Calculated properties

At the DFT-PBEsol level, Cu2MgSiS2Te2 in #5 shows a formation energy per atom of -0.46 eV/atom.
According to DFT-PBEsol, In5Ga2As3Bi4 in #160 has a formation energy per atom of 0.00 eV/atom.
According to r²SCAN+D3(BJ), CdSr2S3 in #71 has a formation energy per atom of -1.93 eV/atom.
At the DFT-PBEsol level, Sc2CsRbSe4 in #187 shows a formation energy per atom of -1.60 eV/atom.